Simulation summary

With HSE06 hybrid DFT, we obtain for B substituting for N (next to 6 W) in V2W3C2N3 (P3m1) (1 in 12) a substitution energy of -0.04 eV.